DFT results

Within HSE06 on r²SCAN+rVV10 geometries, perovskite BaSnO3 ((001) film at +1% biaxial strain, space group P4/mmm) (remark: not checked against measurements) is found to have a calculated band gap of 2.44 eV.
CH3N(CH2)NH2* + O* -> CH3N(CH)NH2* + OH* on W (110) was studied in harmonic transition-state theory on r²SCAN+rVV10//rev-vdW-DF2 (remark: the same calculation in rev-vdW-DF2 missed its lab check on barriers), where its log10 of the forward rate constant in s⁻¹ (200 °C, per site at unit coverages) equals -0.9, its log10 of the forward rate constant in s⁻¹ (300 °C, per site at unit coverages) equals 1.6, its log10 of the forward rate constant in s⁻¹ (400 °C, per site at unit coverages) equals 3.3 and its log10 of the backward rate constant in s⁻¹ (300 °C, per site at unit coverages) equals 6.3.
Within DFT-r2SCAN, interstitial H in amorphous In-Ga-Zn oxide (In:Ga:Zn = 1:3:2) (168-atom sample no. 6) (remark: a learned potential made the glass; not checked against measurements) is found to have a mean energy over all O sites, relative to the most stable form found (charge +1) of 0.79 eV and a standard deviation of the energy over all O sites (charge +1) of 0.37 eV.
An I atom (bonded to Hf, and to 3 Ru of the surface; one of 2 alike) of intact adsorbed HfI4 on Ru(0001), with a quarter layer of O in hcp hollows (2×2) (coverage 0.99 per nm²) was studied in RPBE ΔSCF on r²SCAN+rVV10 geometries (remark: its lab check passed, but had no case like this; partly dissociated, with a bond stretched by over 18%; a bond of the surface opens), where its core-level I 3d5/2 binding energy (from the Fermi level, calibrated to one measured line) equals 620.08 eV.
Within LC-ωPBE-D3(BJ)/SMD//B3LYP-D4, the Si(NH2)2(OH)-OSiH3 + HF2⁻ reaction in water (Si–O cleavage, silicon oxynitride cluster model) (extra explicit waters: 3, etchant: 1 M, mechanism: associative, path: alternative to the lowest found) (remark: this method missed its lab check) is found to have a Gibbs energy barrier at 25 °C (largest rise from the reactants or any minimum reached first) of 81.6 kJ/mol.
An O atom (in C4H12HfO4; bonded to C and Hf, and to Si of the surface) of reacted Hf(OMe)4 (split into C3H9HfO3 (on O) and CH3O (on Si)) on amorphous SiO2 with 4.1 F per nm² (coverage 0.69 per nm²) was studied in PBEsol ΔSCF on r²SCAN+rVV10 geometries (remark: its lab check passed, but had no case like this; one small patch, and a learned potential made the glass; the surface is metastable, as it has a lower form; other products may be lower), where its core-level O 1s binding energy (from the vacuum level of the adsorbate-free surface, calibrated to one measured line) equals 538.87 eV and its core-level O 1s binding-energy shift (relative to the substrate's own line) equals 0.09 eV.
Within r²SCAN ΔSCF on r²SCAN+rVV10 geometries, a surface O atom (bonded to 2 Hf, and to C of the adsorbate; 0.6 Å below the adsorbate-free surface's top heavy atom) beside intact adsorbed CoCp(CO)2 on hydroxylated monoclinic HfO2(-111), with 2.3 terminal OH and 2.3 bridging OH per nm² (coverage 0.76 per nm²) (remark: its lab check passed, but had no case like this; a bond of the surface opens) is found to have an initial-state part of the O 1s shift (relative to the substrate's own line) of 1.11 eV.
The reaction O-[C6H11]* + MoCl5 → O-MoCl4* + [C6H11]Cl at a full inhibitor layer of 3-hexyne (bound by hexyne + H* → C6H11*; 2.7 per nm²) on amorphous TiO2 with 4.1 OH per nm² (1.46 nm² cell, gas at 10 Pa) was studied in transition-state theory on rev-vdW-DF2//r²SCAN+rVV10 (remark: not checked against measurements; an unconfirmed saddle; one patch of a glass that a learned potential made; with estimated vibrations), where its log10 of the rate constant of the reaction from the adsorbed state in s⁻¹ (400 °C) equals 3.9.
Within DFT (LDA), Ge-doped wurtzite ZnO with Ge on 4.17% of cation sites and charge-compensating vacancies on 4.17% of cation sites (σ = 0, monodomain, single SQS configuration, Zn44Ge2O48) (remark: not checked against measurements) is found to have an elastic constant C11 of 190 GPa, an elastic constant C12 of 114 GPa, an elastic constant C13 of 101 GPa, an elastic constant C33 of 205 GPa and an elastic constant C44 of 35 GPa.
Within DD-PBE0 on HSE06 geometries, an Y interstitial defect (Y_i) in diamond cubic elemental silicon (charge +2, spin 1/2, about C3v symmetry, nucleus: Si with 4 Si at 2.31 to 2.54 Å and 1 Y at 2.55 Å, 2.55 Å from the atom with the most spin) (remark: the isotropic part lacks core polarization) is found to have an isotropic ²⁹Si hyperfine coupling a of -101 MHz and an axial ²⁹Si hyperfine coupling b (A∥ = a + 2b) of -3.16 MHz.
gaseous IrH3(CO)3 was studied in ωB97X-D3(BJ), where its dipole moment equals 1.69 D.
Within DFT-r2SCAN, a Zn interstitial defect (Zn_i) in hexagonal lanthanum sesquioxide [P-3m1] (minimum-energy geometry along the jump path) (remark: not checked against measurements) is found to have a lowest principal value of the elastic dipole (positive if it expands the crystal) (charge 0) of 7.0 eV, a middle principal value of the elastic dipole (positive if it expands the crystal) (charge 0) of 11.1 eV and a highest principal value of the elastic dipole (positive if it expands the crystal) (charge 0) of 12.7 eV.
Within r²SCAN+rVV10, Sc/Sb co-substituted anatase TiO2 with 4 Sc and 4 Sb on the Ti sublattice per 8 f.u. (most stable configuration found, fully relaxed cell) (remark: this method missed its lab check; these methods wrongly put other TiO2 phases below rutile) is found to have an energy relative to the rutile phase of 183.9 meV per formula unit.
A Ta interstitial defect (Ta_i) in beta-trisilicon tetranitride (charge +2, spin 3/2, about S6 symmetry, nucleus: Si with 4 N at 1.70 to 1.78 Å, 2.85 Å from the atom with the most spin, mean of 6 alike) was studied in DFT-HSE06 (remark: the isotropic part lacks core polarization), where its principal ²⁹Si hyperfine value (smallest in size) equals -0.80 MHz, its principal ²⁹Si hyperfine value (middle in size) equals -1.13 MHz and its principal ²⁹Si hyperfine value (largest in size) equals -2.53 MHz.
Within r²SCAN+rVV10//rev-vdW-DF2, the surface reaction SiCl2_ads → SiCl_ads + Cl_ads on single-crystal Cu(111) (remark: the same calculation in rev-vdW-DF2 missed its lab check) is found to have an activation barrier from the adsorbed reactant of 0.26 eV and an energy of the transition state relative to the gas-phase reactant of -2.11 eV.
Within DFT-r2SCAN, (111) cleavage through a layer of substitutional Mn on Al sites in aluminium [Fm-3m] (manganese sheet concentration 3.63/nm², equivalent to 1 in every 4 primitive planar cells, neutral supercell, split at an interlayer distance of 2.30 Å) (remark: not checked against measurements) is found to have a change in the rigid work of separation per Mn atom (from the pure crystal's) of 0.18 eV, a peak traction (in rigid separation) of 14.5 GPa and a relative change in the peak traction (from the pure crystal's) of 6.5 %.
Within DFT-HSE06, polar orthorhombic (Pca21) ZrO2 with Sc on 3.12% of the cation sites and Cl on 1.56% of the anion sites (stress-free, one quasi-random Zr31ScO63Cl cell) (remark: not checked against measurements) is found to have a Hill bulk modulus of 195 GPa and a Hill shear modulus of 105 GPa.
Within dielectric-dependent r²SCAN hybrid on r²SCAN geometries, substitutional O on the C site at the Si core of the basal 30° Shockley partial dislocation in carborundum [P6_3mc] (4H polytype, Burgers vector 1/3⟨1-100⟩, line along ⟨11-20⟩, glide plane (0001), core structure: glide set, with its core atoms paired along the line, one defect per 12.3 Å of line) (remark: the same calculation in r2SCAN missed its lab check in Si) is found to have a binding energy to the dislocation (positive if they attract, Fermi level at mid-gap, charge +1 at the core and +2 in the bulk) of 0.64 eV.
Within rev-vdW-DF2, conversion of surface-bound cyclo[C(CH2CH3)CHCH(O)CHCHCH] to cyclo[C(CHCH3)CHCH(O)CHCHCH] by O adatoms, with OH* as co-product, on Mo(111) is found to have a C-H distance in the transition state (breaking bond) of 1.48 Å, a H-O distance in the transition state (forming bond) of 1.25 Å, a magnitude of the transition state's imaginary frequency (rigid slab) of 1419 cm-1, a net Bader charge on the adsorbate in the transition state of -2.47 e and a zero-point correction to the forward barrier of -0.10 eV.
Within rev-vdW-DF2, monolayer GaS on a polar monolayer of α-In2Se3-type Ga2S3 (1×1 on 1×1 cells, the polar layer strained to fit, the polar layer's dipole towards GaS, which lies on its fourfold side) (remark: not checked against measurements) is found to have a valence band maximum relative to the vacuum above of -5.513 eV and a conduction band minimum relative to the vacuum above of -4.052 eV.
A surface Ir atom (bonded to 9 Ir, and to C and Mo of the adsorbate; 1.0 Å below the adsorbate-free surface's top heavy atom; one of 3 alike) beside reacted Mo(CO)6 (split into C5MoO5 (on Ir and O) and CO (on Ir)) on Ir(111)-(2×2)-O (θ = 1/4, fcc sites) (coverage 0.98 × 10¹⁴ cm⁻²) was studied in RPBE ΔSCF on r²SCAN+rVV10 geometries (remark: its lab check passed, but had no case like this; other products may be lower), where its core-level Ir 4f7/2 binding energy (from the Fermi level, calibrated to one measured line) equals 60.68 eV and its core-level Ir 4f7/2 binding-energy shift (relative to the substrate's own line) equals -0.12 eV.
Within rev-vdW-DF2//r²SCAN+rVV10, the reaction CH3* + H* → CH4(g) (recombinative desorption) at two neighbouring top atoms (Ga-CH3 and Ga-H) on otherwise H-covered In0.25Ga0.75N(0001) (H on three top atoms in four, 1.11 nm² cell) (remark: not checked against measurements; one random arrangement of the alloy) is found to have a reaction energy (to the separated products) of 1.66 eV, a reaction energy (to the adsorbed products, before desorption) of 1.49 eV and a desorption energy of the gaseous product of 0.18 eV.
An Al–N defect pair (Al_Ga–N_i) in wurtzite gallium mononitride [P6_3mc] (charge 0, spin 1/2, about C1 symmetry, nucleus: Ga with 4 N at 1.91 to 1.95 Å, 5.38 Å from the atom with the most spin) was studied in PBEsol on HSE06 geometries (remark: the isotropic part lacks core polarization), where its isotropic ⁶⁹Ga hyperfine coupling a equals 12.3 MHz and its axial ⁶⁹Ga hyperfine coupling b (A∥ = a + 2b) equals 1.34 MHz.
the gas-phase reaction InCl2(dmp) → InCl2 + dmp (dmp: 3-dimethylaminopropyl) was studied in r²SCAN-D4//PBE0-D3(BJ) (remark: not checked against measurements), where its bond dissociation enthalpy at 298 K equals 316.1 kJ/mol.